DFT results

Compound & System & Method & Remark & Thermochemical threshold energy at 0 K [eV] \\
\hline
ion-pair production in the gas phase (e + BH2(AsH3) → AsH3⁺ + BH2⁻ + e) & - & B2GP-PLYP-D3(BJ)//ωB97X-D3(BJ) & not checked against measurements; a ground state's spin is unsure; the neutral has a lower form & 10.52 \\
gas-phase ion-pair dissociation e⁻ + HN3 → NNN⁺ + H⁻ + e⁻ & parent molecule: hydrazoic acid & CCSD(T)//ωB97X-D3(BJ) & not checked against measurements & 14.07 \\
CH2ICH2⁺ (rearranged) + H + 2e⁻ channel in the electron ionization of gas-phase C2H5I & parent molecule: iodoethane & r2SCAN-D4//ωB97X-D3(BJ) & - & 11.32 \\
the gas-phase dissociative electron attachment e⁻ + Si(SiMe3)F2 → Si(SiMe3)F⁻ + F & - & ωB97M-V//ωB97X-D3(BJ) & not checked against measurements & 4.44 \\
gas-phase electron–BHI collision process yielding the BI⁺ fragment ion, a neutral H atom and 2 free electrons & - & CCSD(T)//ωB97X-D3(BJ) & not checked against measurements & 12.06 \\
gas-phase dissociative ionization e⁻ + MoCp(CO)3 → Mo(CO)3⁺ + Cp + 2 e⁻ & - & PBE0-D3(BJ)//ωB97X-D3(BJ) & not checked against measurements & 11.90 \\
production of NO⁻ plus Co(CO) by dissociative attachment of a free electron to vapor-phase Co(CO)(NO) & - & ωB97M-V//ωB97X-D3(BJ) & not checked against measurements; spin-contaminated & 1.78 \\
electron-impact polar dissociation of Cr(OH) gas to OH⁻ + Cr⁺ & - & PBE0-D3(BJ)//ωB97X-D3(BJ) & not checked against measurements & 8.96 \\
the gas-phase dissociative ionization e⁻ + WCl3(NH2) → WCl3⁺ + NH2 + 2 e⁻ & - & r2SCAN-D4//ωB97X-D3(BJ) & not checked against measurements; a ground state's spin is unsure & 11.65 \\
gas-phase ion-pair dissociation e⁻ + WO(NH2) → W(NH2)⁺ + O⁻ + e⁻ & - & PBE0-D3(BJ)//ωB97X-D3(BJ) & not checked against measurements & 12.67 \\
electron-induced cleavage of a free TiCl(NH3) molecule into neutral TiCl, the NH3⁺ fragment ion and 2 outgoing electrons & - & ωB97M-V//ωB97X-D3(BJ) & not checked against measurements; a ground state's spin is unsure & 11.14 \\
dissociative electron ionisation of an isolated FeF molecule into Fe⁺, neutral F and 2 outgoing electrons & - & PBE0-D3(BJ)//ωB97X-D3(BJ) & not checked against measurements; a ground state's spin is unsure & 12.42 \\
EI fragmentation HfO + e⁻ → O⁺ + Hf + 2e⁻ in the gas phase & - & B2GP-PLYP-D3(BJ)//ωB97X-D3(BJ) & not checked against measurements; includes a large, rough spin-orbit shift; an atom's spin-orbit lowering may be too small & 22.13 \\
gas-phase ion-pair formation e⁻ + RhMe(CO)2 → RhMe(CO)⁻ + CO⁺ + e⁻ & - & B2GP-PLYP-D3(BJ)//ωB97X-D3(BJ) & not checked against measurements & 14.13 \\
the gas-phase dissociative ionization e⁻ + Ge(OH)(acac) → Ge(acac) + OH⁺ + 2 e⁻ & acac: acetylacetonato & r2SCAN-D4//ωB97X-D3(BJ) & not checked against measurements & 17.30 \\
gas-phase ion-pair formation e⁻ + SiMe3(iPr) → SiMe3⁻ + iPr⁺ + e⁻ & - & r2SCAN-D4//ωB97X-D3(BJ) & not checked against measurements & 9.96 \\
gas-phase dissociative ionization e⁻ + SiF2(NHMe) → SiF2⁺ + NHMe + 2 e⁻ & - & B2GP-PLYP-D3(BJ)//ωB97X-D3(BJ) & not checked against measurements & 12.96 \\
gas-phase dissociative electron attachment e⁻ + Si(OH)3(OEt) → Si(OH)3⁻ + OEt & - & PBE0-D3(BJ)//ωB97X-D3(BJ) & not checked against measurements; a structure keeps a stray imaginary mode & 3.78 \\
gas-phase dissociative electron attachment e⁻ + Et2S → CH3CHSCH2CH3 + H⁻ & parent molecule: diethyl sulfide & PBE0-D3(BJ)//ωB97X-D3(BJ) & not checked against measurements & 3.14 \\
gas-phase electron-impact dissociative ionization IrOI2 + e⁻ → I⁺ + IrOI + 2e⁻ & - & CCSD(T)//ωB97X-D3(BJ) & not checked against measurements; some of this molecule's thresholds have a large triples correction; includes a large, rough spin-orbit shift; a ground state's spin is unsure & 12.43 \\
gas-phase dissociative ionization e⁻ + GeH(NMe2) → GeH⁺ + NMe2 + 2 e⁻ & - & ωB97M-V//ωB97X-D3(BJ) & not checked against measurements & 10.95 \\
gas-phase dissociative ionization e⁻ + GeHMeCl2 → GeMeCl2 + H⁺ + 2 e⁻ & - & PBE0-D3(BJ)//ωB97X-D3(BJ) & not checked against measurements & 16.90 \\
gas-phase dissociative ionization e⁻ + InMe2(NH2) → InMe2 + NH2⁺ + 2 e⁻ & - & PBE0-D3(BJ)//ωB97X-D3(BJ) & not checked against measurements & 14.23 \\
the gas-phase dissociative electron attachment e⁻ + Hdmpd → (CH3)2CCHCCH2⁻ + CH3 & parent molecule: 2,4-dimethyl-1,3-pentadiene & CCSD(T)//ωB97X-D3(BJ) & not checked against measurements & 3.11 \\